A sheet of Mo2S2SeTe (+1.6% biaxial strain in its plane) was studied in r2SCAN (remark: doubtful), where its electron affinity equals 4.65 eV.
Within SCAN, a free-standing 2D crystal of Ga₂InSe₂Te (+3% uniaxial strain in its plane, at right angles to a shortest lattice vector, other dimensions held) (remark: doubtful) is found to have an electron affinity of 4.12 eV.
Within r2SCAN+rVV10, a free-standing 2D crystal of K₂O is found to have an electron affinity of 1.05 eV.
A sheet of InTe (on the lattice of InSe) was studied in HSE06@PBE, where its electron affinity equals 3.44 eV.
Within HSE06, a free-standing 2D crystal of Al₂Br₃P₃Si₂ (remark: doubtful) is found to have an electron affinity of 3.33 eV.
Within PBEsol, a free-standing 2D crystal of ordered W₀.₅Mo₀.₅S₁.₅Te₀.₅ (remark: doubtful) is found to have an electron affinity of 4.48 eV.
A sheet of Ge2SeTe (-1.5% biaxial strain in its plane) was studied in HSE06, where its electron affinity equals 3.26 eV.
A free-standing 2D crystal of HfS₆Sn₂ was studied in HSE06, where its electron affinity equals 5.37 eV.
A free-standing 2D crystal of S₃Sb₂ (+1.6% uniaxial strain along a shortest lattice vector, other dimensions held) was studied in PBEsol+D3, where its electron affinity equals 4.38 eV.
A sheet of Al2TeSe was studied in HLE17 (remark: doubtful), where its electron affinity equals 4.42 eV.
Within PBEsol, a free-standing 2D crystal of ordered In₀.₅Ga₀.₅S₀.₅Se₀.₅ (-0.75% biaxial strain in its plane) is found to have an electron affinity of 3.62 eV.
A free-standing 2D crystal of Br₃V (on the lattice of VCl3) was studied in r2SCAN, where its electron affinity equals 5.64 eV.